Calculated properties

r2SCAN meta-GGA run on HfTaV3W (P63mc) finished: density = 12.04 g/cm^3, cohesion energy = 6.16 eV/atom, electronic DOS g(E_F) = 0.92 per eV per atom
r2SCAN meta-GGA run on RbClF4 (I4/mcm) finished: density = 2.91 g/cm^3, energy relative to competing phases = 7 meV atom⁻¹, cohesion energy = 2.47 eV/atom
r2SCAN meta-GGA run on BiSn3Pd2 (#160) finished: density = 9.08 g/cm^3, energy relative to competing phases = 57 meV atom⁻¹, cohesion energy = 3.66 eV/atom, electronic DOS g(E_F) = 0.38 per eV per atom
r2SCAN meta-GGA run on Os2RaO6 (#2) finished: density = 10.01 g/cm^3, energy relative to competing phases = -36 meV atom⁻¹, cohesion energy = 5.52 eV/atom
r2SCAN+rVV10 run on AgBI4 (Cc) finished: density = 4.95 g/cm^3, cohesion energy = 2.65 eV/atom
r2SCAN meta-GGA run on Sn2NiBa5 (#69) finished: density = 5.03 g/cm^3, cohesion energy = 3.13 eV/atom
r2SCAN+rVV10 run on GdNa3Cl6 (#148) finished: density = 2.78 g/cm^3, energy relative to competing phases = 24 meV atom⁻¹, cohesion energy = 3.90 eV/atom
r2SCAN+rVV10 run on delafossite ScAgO2 (#166) finished: density = 5.63 g/cm^3, energy relative to competing phases = -24 meV atom⁻¹, cohesion energy = 5.80 eV/atom
r2SCAN meta-GGA run on AlScF6 (#225) finished: density = 2.78 g/cm^3, energy relative to competing phases = -2 meV atom⁻¹, cohesion energy = 5.68 eV/atom
r2SCAN meta-GGA run on Fe2BaOS2 (#59) finished: density = 4.43 g/cm^3, energy relative to competing phases = 6 meV atom⁻¹, cohesion energy = 4.85 eV/atom
r2SCAN meta-GGA run on PdK2Te2 (#71) finished: density = 4.46 g/cm^3, energy relative to competing phases = -32 meV atom⁻¹
r2SCAN meta-GGA run on FeMgK2F6 (#123) finished: density = 3.42 g/cm^3, energy relative to competing phases = 10 meV atom⁻¹, cohesion energy = 4.46 eV/atom
r2SCAN+U run on ScCrO3 (R3c) finished: density = 4.56 g/cm^3, energy relative to competing phases = 39 meV atom⁻¹
r2SCAN meta-GGA run on Ir2SrSi2 (#139) finished: density = 9.84 g/cm^3, energy relative to competing phases = -124 meV atom⁻¹, cohesion energy = 6.03 eV/atom, electronic DOS g(E_F) = 0.24 per eV per atom
r2SCAN meta-GGA run on Li5CSe2 (#71) finished: density = 2.54 g/cm^3, energy relative to competing phases = 34 meV atom⁻¹, cohesion energy = 3.63 eV/atom
r2SCAN meta-GGA run on CrKSe2 (#227) finished: density = 4.46 g/cm^3, energy relative to competing phases = 84 meV atom⁻¹, cohesion energy = 3.39 eV/atom